Calculated properties

compound  space group  system  theory  remark  result
Ta2NiS5  Cmcm  -  r2SCAN + SOC  The undoped crystal's own electrons and holes change the coefficient by 10 μV/K or more up to 10²⁰ per cm³ at 300 K, up to 10²⁰ at 600 K and up to 10²¹ at 900 K, and the second set's often at heavier doping and lower temperature too. Those values, of which some even have their sign reversed, hang on the gap, and on giving electrons and holes the same relaxation time. r2SCAN usually makes a gap too narrow. HSE06 gives these bands a gap of 0.46 eV  intrinsic Seebeck coefficient along the a axis at 300 K -28 μV K⁻¹; intrinsic Seebeck coefficient along the a axis at 600 K -39 μV K⁻¹; intrinsic Seebeck coefficient along the a axis at 900 K -58 μV K⁻¹; Seebeck coefficient along b at zero doping and T = 300 K -160 μV K⁻¹; Seebeck coefficient along b at zero doping and T = 600 K -144 μV K⁻¹; Seebeck coefficient along b at zero doping and T = 900 K -82 μV K⁻¹
Ca3Se2S  P-3m1  300 K  r2SCAN+rVV10  -  κL along a 10 W/(m K); lattice thermal conductivity κl in the b direction 10 W/(m K); c-axis phonon thermal conductivity kph 8.7 W/(m K)